| compound | functional | return barrier [eV] |
|---|---|---|
| Tl knocked out of InP at −1% strain | PBEsol with the dimer method | 0.311 |